compound  symmetry  functional  remark  enthalpy of mixing ΔH_mix from the R3m end members RbCrSe₂ and RbCrS₂ [meV atom⁻¹]
Rb3Cr3SeS5  Cm  DFT-LDA  doubtful: it includes the strain energy of another functional's geometry  2.469